According to HISS, neutral Mg_Pd (6-fold site) in MgZrPd (No. 157) (cell size N_atoms = 27) (remark: doubtful: the average over energy may be far from the value at the Fermi level itself, and can even change the other way) has an electronic density of states near the Fermi level (within about 0.4 eV) of 0.621 states/eV per atom.
According to rev-vdW-DF2, Zr substituting for Al (6-fold site) in δ-Al3Ni2 (P-3m1) (1 in 18) has an electronic density of states near the Fermi level (within about 0.4 eV) of 0.314 states/eV per atom.